Simulation summary

formula; case; functional; result
third transition state in the aqueous cleavage of the Zr-O bond of Zr(OH)3-OZr(OH)3 (a cluster model of ZrO2) by HO2⁻ (keeping its O-O bond); "3 further explicit waters, etchant at 1 mol/L, a path on which the metal first binds the new group; at this point: Zr-O forms and H transfer"; B3LYP-D4/C-PCM; "Zr-O distance (bond to the leaving group) 1.933 Å; magnitude of the imaginary frequency 94 cm-1; Zr-O distance (forming bond) 2.813 Å; angle between the forming bond and the bond to the leaving group 98 degrees"
the fourth transition state in the aqueous cleavage of the Zr-O bond of Zr(OH)3-OZr(OH)3 (a cluster model of ZrO2) by H2PO4⁻; "3 further explicit waters, etchant at 1 mol/L, a path on which the metal first binds the new group; at this point: Zr-O breaks"; B3LYP-D4/C-PCM; "Zr-O distance (bond to the leaving group) 3.461 Å; magnitude of the imaginary frequency 44 cm-1"
gaseous Zr(OMe); name: methoxozirconium; ωB97X-D3(BJ); Zr-O distance 1.859 Å
third transition state in the aqueous cleavage of the Zr-O bond of Zr(OH)3-OSi(OH)3 (a cluster model of a silicate of Zr) by H2O2 (keeping its O-O bond); "3 further explicit waters, etchant at 1 mol/L, a path on which the metal first binds the new group; at this point: Zr-O forms and 2 H transfers"; B3LYP-D4/C-PCM; "Zr-O distance (bond to the leaving group) 2.255 Å; magnitude of the imaginary frequency 645 cm-1; Zr-O distance (forming bond) 2.111 Å; angle between the forming bond and the bond to the leaving group 88 degrees"